First-principles data

| crystal | space group | case | method | remark | defect formation energy [eV] |
|---|---|---|---|---|---|
| ordered Hf0.5Ti1.5CN | R-3m, No. 166 | neutral hafnium on the titanium site (next to 3 C and 3 N), 32-site supercell, all Δμ = 0 relative to the elemental phases | DFT-r2SCAN | - | 0.10 |
| TiCu2Al | P2/m, No. 10 | neutral titanium vacancy, 36-site supercell, all Δμ = 0 relative to the elemental phases | DFT-PBEsol | - | 1.06 |
| Y8P3S4 | C2/m, No. 12 | neutral sulfur vacancy (site 3 of 3), 30-site supercell, all Δμ = 0 relative to the elemental phases | vdW-DF3-opt1 | doubtful: it includes the strain energy of another functional's geometry | 5.04 |
| LaSc2NO2 | P-3m1 | neutral Sc vacancy, 24-atom cell, from the pure elements | DFT-PBEsol | - | 4.59 |
| CdZnGeO4 | Cm, No. 8 | neutral oxygen vacancy (site 1 of 8), 28-site supercell, all Δμ = 0 relative to the elemental phases | DFT-r2SCAN | - | 4.05 |
| CaGa3Al | I4mm, No. 107 | neutral aluminum vacancy, 25-site supercell, all Δμ = 0 relative to the elemental phases | MS1 | doubtful: it includes the strain energy of another functional's geometry | 0.50 |
| Nb3Mn8Ir | P3m1, No. 156 | neutral niobium on the manganese site (site 1 of 4), 36-site supercell, all Δμ = 0 relative to the elemental phases | DFT-r2SCAN | - | 0.86 |
| ordered In0.75Ga0.25Te0.75S0.25 | Cm, No. 8 | neutral sulfur on the indium site (4-fold site), 32-site supercell, all Δμ = 0 relative to the elemental phases | DFT-PBEsol | - | 1.89 |